Relaxed structures from a DFT study of Br at the coincidence interface of Cu(111) with β-Si3N4(0001)

They can include metastable forms and reference structures, such as a clean host or a free molecule. Learned potentials proposed many of the starting structures, and made any amorphous part.

A periodic cell (BrCu59N32Si24), relaxed in r2SCAN with the first 23 atoms held:
116
Lattice="7.5849 0 0 -3.7924 6.5687 0 0 0 25.8632" pbc="T T T"
N 2.398 0.211 22.353
N 6.218 1.977 22.353
Si 0.215 2.674 22.405
N 0.006 4.386 22.438
N 2.779 4.402 22.353
Si -1.581 5.061 22.405
Si 1.384 5.423 22.405
Si 2.376 1.151 23.797
Si 5.415 1.488 23.797
N 1.024 2.183 23.835
N 3.799 2.197 23.798
Si 3.604 3.951 23.797
N -2.411 4.607 23.835
N 1.406 6.37 23.835
Cu 0.073 2.855 25.473
Cu -1.353 5.094 25.473
Cu 1.299 5.21 25.473
Cu 3.699 0.677 25.832
Cu 5.165 2.87 25.832
Cu 2.532 3.043 25.832
Cu 1.276 0.68 25.851
Cu 6.373 0.77 25.851
Cu 3.747 5.14 25.851
Cu -0.012 4.405 1.66
Cu 5.035 0.017 1.94
Cu 1.245 2.233 1.931
Cu -2.528 4.4 1.939
Cu 2.47 4.435 1.946
Cu -0.012 0.025 1.996
Cu -1.232 2.234 1.957
Cu 3.779 2.219 1.973
Cu -1.28 6.551 1.959
Cu -0.026 1.514 4.004
Cu 2.49 1.501 3.994
Cu 5.033 1.506 3.989
Cu -1.277 3.708 3.963
Cu 1.212 3.702 3.961
Cu 3.752 3.705 3.994
Cu -2.556 5.877 3.999
Cu -0.029 5.864 3.966
Cu 2.487 5.884 4.002
Cu 1.202 0.794 6.043
Cu 3.745 0.792 6.035
Cu 6.267 0.798 6.039
Cu -0.052 2.984 6.049
Cu 2.471 2.984 6.044
Cu 5.008 2.987 6.036
Cu -1.328 5.18 6.033
Cu 1.211 5.17 6.039
Cu 3.744 5.186 6.038
Cu -0.094 4.476 8.034
Cu 2.435 0.105 8.091
Cu 5.005 0.086 8.084
Cu 7.509 0.089 8.111
Cu 1.2 2.263 8.093
Cu 3.723 2.266 8.105
Cu 6.25 2.256 8.114
Cu 2.485 4.46 8.081
Cu 4.967 4.469 8.096
Cu -1.432 3.752 10.118
Cu -0.135 6.007 10.072
Cu -0.087 1.508 10.216
Cu 2.488 1.531 10.208
Cu 4.975 1.528 10.218
Cu 3.773 3.701 10.194
Cu -2.615 5.938 10.19
Cu 2.49 5.943 10.176
Br 0.937 3.923 10.632
Cu 3.815 0.649 12.27
Cu 6.277 0.609 12.261
Cu 1.218 0.837 12.267
Cu 5.167 2.966 12.271
Cu 3.985 5.117 12.254
Cu 2.61 2.884 12.351
N 0.041 4.355 13.547
Si -1.588 4.98 13.647
Si 1.39 5.479 13.634
N 2.465 0.121 13.679
N 6.259 2.03 13.674
Si 0.306 2.62 13.652
N 2.749 4.392 13.661
N 3.81 2.18 15.007
Si 2.441 1.117 15.096
Si 5.41 1.516 15.091
Si 3.595 3.901 15.09
N -2.398 4.575 15.14
N 1.424 6.367 15.137
N 1.051 2.146 15.151
N 0.023 4.369 16.541
N 2.417 0.203 16.572
N 6.218 1.96 16.565
Si 0.218 2.654 16.575
N 2.804 4.383 16.561
Si -1.562 5.052 16.575
Si 1.406 5.402 16.57
Si 2.423 1.153 18.015
Si 5.392 1.501 18.012
N 1.02 2.166 18.029
N 3.807 2.185 17.999
Si 3.609 3.9 18.013
N -2.397 4.605 18.026
N 1.424 6.348 18.022
N 2.399 0.214 19.47
N 6.216 1.958 19.465
Si 0.212 2.665 19.479
N 0.012 4.378 19.479
N 2.798 4.394 19.463
Si -1.572 5.061 19.481
Si 1.396 5.409 19.477
Si 2.412 1.167 20.913
Si 5.385 1.503 20.912
N 1.014 2.182 20.931
N 3.801 2.193 20.934
Si 3.606 3.909 20.914
N -2.4 4.611 20.93
N 1.413 6.353 20.927

A periodic cell (BrCu59N32Si24), relaxed in r2SCAN with the first 23 atoms held:
116
Lattice="7.5849 0 0 -3.7924 6.5687 0 0 0 25.8632" pbc="T T T"
N 2.398 0.211 22.353
N 6.218 1.977 22.353
Si 0.215 2.674 22.405
N 0.006 4.386 22.438
N 2.779 4.402 22.353
Si -1.581 5.061 22.405
Si 1.384 5.423 22.405
Si 2.376 1.151 23.797
Si 5.415 1.488 23.797
N 1.024 2.183 23.835
N 3.799 2.197 23.798
Si 3.604 3.951 23.797
N -2.411 4.607 23.835
N 1.406 6.37 23.835
Cu 0.073 2.855 25.473
Cu -1.353 5.094 25.473
Cu 1.299 5.21 25.473
Cu 3.699 0.677 25.832
Cu 5.165 2.87 25.832
Cu 2.532 3.043 25.832
Cu 1.276 0.68 25.851
Cu 6.373 0.77 25.851
Cu 3.747 5.14 25.851
Cu 0.012 4.349 1.658
Cu -1.21 2.179 1.947
Cu 1.273 2.173 1.929
Cu -2.506 4.346 1.925
Cu -1.259 6.484 1.934
Cu 1.266 6.524 1.916
Cu 3.804 2.158 1.962
Cu 2.505 4.378 1.953
Cu 3.802 6.544 1.988
Cu -1.24 3.599 3.938
Cu 1.257 3.596 3.941
Cu 0.016 5.753 3.926
Cu 0.014 1.405 3.989
Cu 2.536 1.387 3.97
Cu 5.077 1.391 3.973
Cu 3.802 3.593 3.972
Cu -2.515 5.771 3.979
Cu 2.529 5.783 3.988
Cu 1.27 0.638 6.009
Cu 3.806 0.625 6.007
Cu 6.332 0.634 6.03
Cu 0.01 2.833 6.007
Cu 2.536 2.83 6.003
Cu 5.071 2.823 6.004
Cu -1.246 5.012 5.988
Cu 1.273 5.015 6.013
Cu 3.803 5.021 6.01
Cu 1.272 2.057 8.036
Cu -0.009 4.269 8.031
Cu 5.067 4.254 8.017
Cu -1.272 6.432 8.033
Cu 6.332 2.05 8.07
Cu 3.806 2.062 8.055
Cu 2.57 4.271 8.064
Cu 1.281 6.445 8.076
Cu 3.802 6.443 8.069
Cu 1.243 3.579 9.949
Cu 2.57 1.25 10.032
Cu -0.006 1.285 10.121
Cu -1.25 3.497 10.059
Cu 3.855 3.477 10.113
Cu -2.526 5.617 10.095
Cu -0.003 5.697 10.089
Cu 5.058 1.313 10.179
Cu 2.537 5.703 10.185
Cu 1.274 0.354 12.069
Br 1.698 2.688 12.086
Cu 3.858 0.421 12.194
Cu 6.289 0.524 12.2
Cu 5.263 2.891 12.171
Cu 3.92 4.897 12.222
N -0.041 4.476 13.616
N 2.424 0.201 13.671
N 6.275 1.994 13.656
Si -1.675 5.077 13.669
Si 1.34 5.574 13.704
Si 0.155 2.81 13.833
N 2.765 4.668 13.757
N 3.781 2.284 14.983
Si 2.436 1.197 15.079
Si 5.365 1.593 15.1
Si 3.557 4.01 15.097
N 1.042 2.245 15.166
N -2.413 4.62 15.163
N 1.305 6.467 15.197
N 2.382 0.27 16.559
N 6.205 2.014 16.572
Si 0.203 2.712 16.618
N 0.002 4.424 16.571
N 2.777 4.457 16.587
Si -1.581 5.114 16.584
Si 1.376 5.471 16.598
Si 2.414 1.195 18.017
Si 5.377 1.55 18.023
N 1.011 2.206 18.047
N 3.793 2.234 17.997
Si 3.593 3.95 18.017
N -2.411 4.652 18.03
N 1.401 6.4 18.052
N 2.395 0.242 19.465
N 6.208 1.992 19.475
Si 0.203 2.694 19.497
N 0.005 4.406 19.489
N 2.789 4.424 19.474
Si -1.579 5.09 19.483
Si 1.387 5.438 19.49
Si 2.411 1.178 20.917
Si 5.379 1.518 20.918
N 1.013 2.192 20.934
N 3.797 2.207 20.934
Si 3.603 3.923 20.913
N -2.404 4.627 20.929
N 1.407 6.37 20.94

A periodic cell (BrCu59N32Si24), relaxed in r2SCAN with the first 23 atoms held:
116
Lattice="7.5849 0 0 -3.7924 6.5687 0 0 0 25.8632" pbc="T T T"
N 2.398 0.211 22.353
N 6.218 1.977 22.353
Si 0.215 2.674 22.405
N 0.006 4.386 22.438
N 2.779 4.402 22.353
Si -1.581 5.061 22.405
Si 1.384 5.423 22.405
Si 2.376 1.151 23.797
Si 5.415 1.488 23.797
N 1.024 2.183 23.835
N 3.799 2.197 23.798
Si 3.604 3.951 23.797
N -2.411 4.607 23.835
N 1.406 6.37 23.835
Cu 0.073 2.855 25.473
Cu -1.353 5.094 25.473
Cu 1.299 5.21 25.473
Cu 3.699 0.677 25.832
Cu 5.165 2.87 25.832
Cu 2.532 3.043 25.832
Cu 1.276 0.68 25.851
Cu 6.373 0.77 25.851
Cu 3.747 5.14 25.851
Cu -0.005 4.387 1.657
Cu 1.252 2.213 1.919
Cu -2.519 4.384 1.924
Cu 2.483 4.418 1.943
Cu -1.274 6.527 1.944
Cu 1.251 6.567 1.928
Cu -0.003 0.008 1.988
Cu -1.225 2.218 1.951
Cu 3.787 2.198 1.96
Cu -1.27 3.677 3.947
Cu 1.221 3.67 3.932
Cu -0.016 5.826 3.94
Cu -0.011 1.48 3.988
Cu 2.502 1.461 3.962
Cu 5.049 1.472 3.973
Cu 3.772 3.672 3.966
Cu -2.542 5.84 3.989
Cu 2.501 5.853 3.987
Cu 1.232 0.741 6.014
Cu 3.767 0.734 5.987
Cu 6.298 0.746 6.022
Cu -0.038 2.947 6.016
Cu 2.49 2.931 5.975
Cu 5.029 2.943 6.01
Cu -1.293 5.124 6.03
Cu 1.227 5.12 6.011
Cu 3.766 5.129 6.021
Cu 5.024 0.025 8.037
Cu 1.213 2.207 8.019
Cu 3.736 2.201 8.019
Cu 2.494 4.353 8.025
Cu 2.484 0.032 8.066
Cu 7.566 0.03 8.074
Cu 6.272 2.212 8.075
Cu -0.052 4.403 8.071
Cu 5.002 4.402 8.084
Cu 2.544 5.734 9.961
Cu -0.055 1.52 10.12
Cu 2.419 1.527 10.094
Cu 4.954 1.53 10.055
Cu -1.308 3.695 10.126
Cu 1.177 3.664 10.07
Cu -0.066 5.872 10.053
Cu 3.768 3.62 10.176
Cu -2.53 5.871 10.182
Br 5.728 0.032 12.063
Cu 3.523 0.925 12.141
Cu 1.12 0.915 12.209
Cu 5.181 2.92 12.216
Cu 2.332 3.046 12.184
Cu 4.049 4.997 12.226
N -0.012 4.402 13.5
Si 0.203 2.641 13.639
Si -1.641 5.056 13.63
N 2.402 0.199 13.654
N 6.171 2.182 13.748
N 2.749 4.318 13.699
Si 1.379 5.282 13.861
Si 2.397 1.155 15.094
Si 5.395 1.551 15.107
N 1.012 2.188 15.13
N 3.79 2.172 15.079
Si 3.604 3.88 15.125
N -2.426 4.63 15.139
N 1.422 6.373 15.159
N 0.008 4.394 16.536
N 2.387 0.228 16.569
N 6.207 1.962 16.59
Si 0.197 2.671 16.573
N 2.793 4.394 16.584
Si -1.583 5.081 16.574
Si 1.399 5.416 16.617
Si 2.41 1.17 18.017
Si 5.382 1.516 18.032
N 1.012 2.188 18.026
N 3.798 2.196 18.022
Si 3.603 3.909 18.03
N -2.403 4.615 18.028
N 1.411 6.364 18.048
N 2.389 0.223 19.468
N 6.214 1.967 19.477
Si 0.208 2.673 19.482
N 0.007 4.387 19.482
N 2.793 4.405 19.476
Si -1.577 5.07 19.482
Si 1.39 5.414 19.495
Si 2.41 1.17 20.915
Si 5.381 1.509 20.919
N 1.014 2.187 20.93
N 3.799 2.196 20.939
Si 3.606 3.911 20.919
N -2.401 4.614 20.93
N 1.407 6.36 20.936

A periodic cell (BrCu59N32Si24), relaxed in r2SCAN with the first 23 atoms held:
116
Lattice="7.5849 0 0 -3.7924 6.5687 0 0 0 25.8632" pbc="T T T"
N 2.398 0.211 22.353
N 6.218 1.977 22.353
Si 0.215 2.674 22.405
N 0.006 4.386 22.438
N 2.779 4.402 22.353
Si -1.581 5.061 22.405
Si 1.384 5.423 22.405
Si 2.376 1.151 23.797
Si 5.415 1.488 23.797
N 1.024 2.183 23.835
N 3.799 2.197 23.798
Si 3.604 3.951 23.797
N -2.411 4.607 23.835
N 1.406 6.37 23.835
Cu 0.073 2.855 25.473
Cu -1.353 5.094 25.473
Cu 1.299 5.21 25.473
Cu 3.699 0.677 25.832
Cu 5.165 2.87 25.832
Cu 2.532 3.043 25.832
Cu 1.276 0.68 25.851
Cu 6.373 0.77 25.851
Cu 3.747 5.14 25.851
Cu -0.002 4.361 1.661
Cu 1.255 2.19 1.933
Cu 5.065 4.357 1.94
Cu -1.273 6.494 1.944
Cu 1.253 6.54 1.933
Cu -1.226 2.191 1.961
Cu 3.788 2.173 1.969
Cu 2.487 4.395 1.955
Cu 3.79 6.554 1.994
Cu -0.011 1.429 4.009
Cu 2.506 1.409 3.97
Cu 5.049 1.421 3.991
Cu -1.265 3.625 3.962
Cu 1.229 3.622 3.955
Cu 3.771 3.622 3.991
Cu -2.542 5.792 4.005
Cu -0.012 5.776 3.953
Cu 2.505 5.806 4.006
Cu 1.237 0.674 6.037
Cu 3.753 0.667 6.011
Cu 6.293 0.676 6.05
Cu 2.488 2.849 6.007
Cu -0.034 2.869 6.041
Cu 5.031 2.868 6.035
Cu -1.292 5.045 6.042
Cu 1.23 5.049 6.039
Cu 3.765 5.055 6.048
Cu 2.498 4.264 8.047
Cu 1.213 6.519 8.043
Cu 1.219 2.096 8.088
Cu 3.748 2.11 8.083
Cu 6.278 2.103 8.113
Cu -0.042 4.302 8.089
Cu 5.009 4.313 8.101
Cu -1.318 6.501 8.098
Cu 3.763 6.496 8.084
Cu 1.135 3.434 10.138
Cu -1.317 3.565 10.118
Cu -0.113 5.768 10.101
Cu -0.049 1.381 10.198
Cu 2.491 1.392 10.196
Cu 4.973 1.411 10.186
Cu 3.805 3.497 10.194
Cu -2.485 5.767 10.22
Br 2.314 5.503 10.579
Cu 1.194 0.884 12.248
Cu 5.142 2.919 12.236
Cu 3.776 0.694 12.269
Cu 6.255 0.674 12.332
Cu 2.468 2.952 12.313
Cu 4.067 5.08 12.317
N 0.003 4.43 13.492
Si 0.307 2.704 13.63
Si -1.62 5.066 13.638
N 2.441 0.203 13.681
N 6.271 2.087 13.691
N 2.705 4.453 13.662
Si 1.341 5.545 13.669
N 3.804 2.242 15.001
Si 2.429 1.188 15.097
Si 5.401 1.575 15.104
N 1.046 2.225 15.14
Si 3.575 3.961 15.083
N -2.414 4.632 15.133
N 1.398 6.426 15.166
N 0.01 4.419 16.534
N 2.4 0.255 16.565
N 6.213 2.005 16.575
Si 0.211 2.704 16.574
N 2.793 4.429 16.564
Si -1.576 5.103 16.569
Si 1.395 5.447 16.584
Si 2.415 1.19 18.017
Si 5.387 1.535 18.02
N 1.015 2.206 18.026
N 3.802 2.219 17.997
Si 3.603 3.934 18.01
N -2.403 4.642 18.02
N 1.417 6.383 18.037
N 2.393 0.238 19.464
N 6.213 1.982 19.472
Si 0.208 2.688 19.482
N 0.008 4.401 19.478
N 2.795 4.416 19.465
Si -1.576 5.085 19.477
Si 1.393 5.43 19.483
Si 2.411 1.177 20.916
Si 5.382 1.514 20.915
N 1.014 2.193 20.929
N 3.799 2.204 20.933
Si 3.605 3.92 20.911
N -2.402 4.624 20.925
N 1.41 6.364 20.933

A periodic cell (BrCu60N32Si24), relaxed in r2SCAN with the first 23 atoms held:
117
Lattice="7.5849 0 0 -3.7924 6.5687 0 0 0 25.8632" pbc="T T T"
N 2.398 0.211 22.353
N 6.218 1.977 22.353
Si 0.215 2.674 22.405
N 0.006 4.386 22.438
N 2.779 4.402 22.353
Si -1.581 5.061 22.405
Si 1.384 5.423 22.405
Si 2.376 1.151 23.797
Si 5.415 1.488 23.797
N 1.024 2.183 23.835
N 3.799 2.197 23.798
Si 3.604 3.951 23.797
N -2.411 4.607 23.835
N 1.406 6.37 23.835
Cu 0.073 2.855 25.473
Cu -1.353 5.094 25.473
Cu 1.299 5.21 25.473
Cu 3.699 0.677 25.832
Cu 5.165 2.87 25.832
Cu 2.532 3.043 25.832
Cu 1.276 0.68 25.851
Cu 6.373 0.77 25.851
Cu 3.747 5.14 25.851
Cu -0.036 4.368 1.645
Cu -1.257 2.199 1.943
Cu 1.22 2.198 1.904
Cu 3.755 2.179 1.945
Cu 2.447 4.404 1.923
Cu 5.032 4.364 1.922
Cu -1.304 6.504 1.93
Cu 1.219 6.544 1.906
Cu 3.764 6.56 1.972
Cu 2.444 1.431 3.944
Cu 4.986 1.432 3.937
Cu -1.324 3.642 3.926
Cu 1.164 3.633 3.906
Cu 3.704 3.633 3.944
Cu -0.071 5.791 3.914
Cu 2.445 5.814 3.947
Cu -0.068 1.443 3.959
Cu -2.601 5.809 3.968
Cu 4.94 2.889 5.949
Cu 1.144 0.702 5.988
Cu 3.679 0.692 5.963
Cu 6.201 0.679 5.953
Cu -0.109 2.885 5.974
Cu 2.4 2.887 5.982
Cu -1.373 5.077 5.981
Cu 1.151 5.064 5.965
Cu 3.675 5.073 5.974
Cu 6.157 2.073 7.945
Cu 1.108 2.136 8.05
Cu 3.645 2.145 8.007
Cu -0.126 4.329 7.984
Cu 2.388 4.331 8.038
Cu 4.891 4.345 7.99
Cu -1.428 6.547 8.017
Cu 1.104 6.513 7.991
Cu 3.614 6.524 7.99
Cu -1.409 3.419 9.813
Cu -0.162 5.797 9.968
Cu -2.812 5.889 9.979
Cu -0.174 1.405 10.132
Cu 2.362 1.442 10.134
Cu 4.838 1.366 10.09
Cu 1.105 3.594 10.069
Cu 3.6 3.558 10.075
Cu 2.286 5.799 10.079
Br -1.662 4.691 11.742
Cu 3.5 5.157 12.03
Cu 3.636 0.572 12.164
Cu 6.098 0.613 12.19
Cu 1.047 0.908 12.216
Cu 4.824 2.631 12.232
Cu 2.327 2.946 12.202
N 2.424 0.211 13.731
N 6.273 2.065 13.662
Si 0.331 2.652 13.677
N 2.85 4.336 13.677
Si 1.554 5.484 13.667
N 0.195 4.401 13.758
Si -1.309 5.13 13.985
Si 2.465 1.184 15.149
Si 5.474 1.539 15.1
N 3.868 2.187 15.072
Si 3.657 3.894 15.114
N 1.07 2.178 15.19
N -2.333 4.582 15.205
N 1.524 6.39 15.154
N 2.441 0.226 16.608
N 6.253 1.997 16.59
Si 0.249 2.687 16.61
N 0.059 4.409 16.6
N 2.848 4.396 16.572
Si 1.46 5.428 16.587
Si -1.526 5.078 16.669
Si 5.42 1.522 18.026
N 3.833 2.199 18.026
Si 3.624 3.908 18.036
N 1.461 6.37 18.035
Si 2.447 1.175 18.05
N 1.05 2.192 18.058
N -2.385 4.617 18.072
N 2.414 0.223 19.489
N 6.234 1.975 19.481
Si 0.228 2.681 19.499
N 0.026 4.395 19.497
N 2.805 4.402 19.473
Si -1.556 5.074 19.517
Si 1.41 5.424 19.487
Si 2.422 1.176 20.929
Si 5.391 1.51 20.918
N 1.026 2.19 20.941
N 3.809 2.199 20.939
Si 3.608 3.912 20.923
N -2.4 4.614 20.94
N 1.42 6.362 20.932

A periodic cell (BrCu59N32Si24), relaxed in r2SCAN with the first 23 atoms held:
116
Lattice="7.5849 0 0 -3.7924 6.5687 0 0 0 25.8632" pbc="T T T"
N 2.398 0.211 22.353
N 6.218 1.977 22.353
Si 0.215 2.674 22.405
N 0.006 4.386 22.438
N 2.779 4.402 22.353
Si -1.581 5.061 22.405
Si 1.384 5.423 22.405
Si 2.376 1.151 23.797
Si 5.415 1.488 23.797
N 1.024 2.183 23.835
N 3.799 2.197 23.798
Si 3.604 3.951 23.797
N -2.411 4.607 23.835
N 1.406 6.37 23.835
Cu 0.073 2.855 25.473
Cu -1.353 5.094 25.473
Cu 1.299 5.21 25.473
Cu 3.699 0.677 25.832
Cu 5.165 2.87 25.832
Cu 2.532 3.043 25.832
Cu 1.276 0.68 25.851
Cu 6.373 0.77 25.851
Cu 3.747 5.14 25.851
Cu 0.019 4.384 1.665
Cu -1.2 2.21 1.946
Cu 1.279 2.206 1.934
Cu -2.497 4.382 1.931
Cu -1.253 6.525 1.95
Cu 1.273 6.565 1.933
Cu 0.018 0.004 1.996
Cu 3.809 2.192 1.967
Cu 2.508 4.412 1.954
Cu -1.217 3.662 3.935
Cu 0.031 5.822 3.946
Cu 0.032 1.47 4.003
Cu 2.55 1.454 3.988
Cu 5.094 1.463 3.986
Cu 1.276 3.658 3.954
Cu 3.814 3.659 3.986
Cu -2.498 5.835 4
Cu 2.547 5.844 4.001
Cu 1.29 0.729 6.042
Cu 3.83 0.723 6.016
Cu 6.358 0.729 6.045
Cu 0.026 2.934 6.019
Cu 2.553 2.928 6.029
Cu 5.106 2.934 6.014
Cu -1.225 5.096 6.005
Cu 1.296 5.11 6.031
Cu 3.825 5.119 6.043
Cu 1.273 2.195 8.04
Cu 3.859 2.205 8.019
Cu -1.233 6.532 8.03
Cu 0.041 0.004 8.128
Cu 5.112 0.006 8.08
Cu -1.217 2.182 8.098
Cu -2.491 4.391 8.086
Cu 0.04 4.382 8.072
Cu 2.582 4.393 8.103
Cu -1.205 3.667 10.116
Cu 1.269 3.692 10.097
Cu 0.102 5.768 10.109
Cu -0.019 1.475 10.232
Cu 5.171 1.467 10.164
Cu 3.898 3.704 10.18
Cu -2.496 5.799 10.213
Cu 2.565 5.823 10.227
Br 2.662 1.456 10.453
Cu 6.277 0.623 12.245
Cu 5.247 3.019 12.22
Cu 3.96 5.095 12.249
Cu 2.317 3.082 12.315
Cu 3.929 0.466 12.36
Cu 1.08 0.835 12.38
Si 0.249 2.657 13.648
N -0.019 4.387 13.559
Si -1.648 5.021 13.646
N 2.435 0.164 13.67
N 6.211 2.045 13.676
N 2.705 4.445 13.673
Si 1.331 5.498 13.669
N 3.772 2.213 15.003
Si 2.404 1.155 15.094
Si 5.37 1.548 15.098
N 1.01 2.177 15.148
Si 3.557 3.929 15.096
N -2.443 4.614 15.143
N 1.388 6.396 15.159
N -0.009 4.394 16.544
N 2.389 0.23 16.566
N 6.186 1.987 16.57
Si 0.188 2.678 16.578
N 2.771 4.403 16.57
Si -1.593 5.079 16.574
Si 1.375 5.425 16.585
Si 2.401 1.172 18.014
Si 5.37 1.52 18.019
N 0.998 2.183 18.027
N 3.785 2.203 18.001
Si 3.587 3.917 18.015
N -2.419 4.626 18.026
N 1.403 6.367 18.035
N 2.385 0.226 19.465
N 6.202 1.972 19.469
Si 0.198 2.676 19.482
N -0.001 4.39 19.481
N 2.784 4.405 19.469
Si -1.586 5.073 19.479
Si 1.382 5.42 19.484
Si 2.406 1.171 20.913
Si 5.377 1.51 20.916
N 1.008 2.186 20.928
N 3.794 2.198 20.935
Si 3.601 3.914 20.913
N -2.406 4.617 20.93
N 1.405 6.36 20.933

A slab (BrCu60N32Si24), relaxed in r2SCAN with the first 23 atoms held:
117
Lattice="7.5849 0 0 -3.7924 6.5687 0 0 0 37.65" pbc="T T F"
N 2.398 0.211 15.464
N 6.218 1.977 15.464
Si 0.215 2.674 15.516
N 0.006 4.386 15.549
N 2.779 4.402 15.464
Si -1.581 5.061 15.516
Si 1.384 5.423 15.516
Si 2.376 1.151 16.909
Si 5.415 1.488 16.909
N 1.024 2.183 16.947
N 3.798 2.197 16.91
Si 3.604 3.951 16.909
N -2.411 4.607 16.947
N 1.406 6.37 16.947
Cu 0.073 2.856 18.585
Cu -1.353 5.094 18.585
Cu 1.298 5.21 18.585
Cu 3.698 0.677 18.944
Cu 5.165 2.87 18.944
Cu 2.532 3.043 18.944
Cu 1.276 0.68 18.962
Cu 6.373 0.77 18.962
Cu 3.747 5.14 18.962
N 0.006 4.386 6.497
N 2.367 0.26 6.712
N 6.191 1.925 6.712
N 2.837 4.405 6.712
Si -0.025 2.71 6.967
Si 1.473 5.198 6.967
Si -1.43 5.251 6.967
Si 2.404 1.184 8.116
Si 5.373 1.495 8.116
Si 3.619 3.911 8.116
N 3.798 2.197 8.157
N 1.031 2.269 8.218
N -2.34 4.557 8.218
N 1.327 6.332 8.218
N 2.35 0.248 9.64
N 6.21 1.916 9.64
N 0.006 4.386 9.645
N 2.835 4.425 9.64
Si 0.184 2.659 9.695
Si -1.579 5.095 9.695
Si 1.413 5.404 9.695
Si 2.412 1.17 11.101
Si 5.38 1.509 11.101
N 1.013 2.193 11.132
N 3.798 2.197 11.111
Si 3.603 3.911 11.101
N -2.397 4.611 11.131
N 1.402 6.355 11.132
N 2.387 0.226 12.563
N 6.211 1.96 12.563
Si 0.203 2.672 12.588
N 0.006 4.386 12.589
N 2.797 4.404 12.563
Si -1.577 5.072 12.588
Si 1.392 5.414 12.588
Si 2.41 1.169 14.017
Si 5.383 1.508 14.017
N 1.011 2.185 14.038
N 3.798 2.197 14.043
Si 3.603 3.913 14.017
N -2.403 4.617 14.038
N 1.41 6.357 14.038
Cu 0.003 4.386 20.654
Cu -1.217 2.215 20.941
Cu 1.264 2.21 20.926
Cu -2.514 4.383 20.927
Cu 2.491 4.417 20.94
Cu -1.269 6.526 20.939
Cu 1.257 6.567 20.928
Cu 0.002 0.009 20.983
Cu 3.794 2.196 20.957
Cu -0.002 1.477 23.01
Cu 2.518 1.459 22.985
Cu 5.063 1.471 22.987
Cu -1.255 3.669 22.96
Cu 1.241 3.669 22.955
Cu 3.778 3.669 22.985
Cu -2.532 5.843 23.01
Cu -0.006 5.831 22.959
Cu 2.516 5.85 23.008
Cu 3.786 0.741 25.037
Cu -0.008 2.939 25.05
Cu 2.514 2.928 25.035
Cu 5.044 2.936 25.037
Cu 1.246 5.119 25.049
Cu 1.252 0.743 25.064
Cu 6.311 0.74 25.065
Cu -1.27 5.116 25.051
Cu 3.784 5.122 25.063
Cu 2.514 0.012 27.102
Cu 5.038 0.011 27.108
Cu 7.567 0.014 27.137
Cu 1.244 2.209 27.11
Cu 3.774 2.203 27.119
Cu 6.304 2.209 27.099
Cu -0.018 4.393 27.131
Cu 2.506 4.393 27.1
Cu 5.043 4.394 27.111
Cu 2.47 1.455 29.146
Cu 5.069 1.456 29.145
Cu 3.768 3.706 29.145
Cu -0.026 1.502 29.197
Cu -1.273 3.675 29.186
Cu 1.226 3.676 29.191
Cu -2.53 5.846 29.195
Cu -0.022 5.838 29.187
Cu 2.485 5.841 29.198
Cu 3.769 0.789 31.113
Cu 2.548 2.912 31.114
Cu 4.995 2.909 31.112
Cu 1.288 0.777 31.184
Cu 6.246 0.768 31.186
Cu 3.778 5.066 31.185
Br 7.563 0.014 33.122
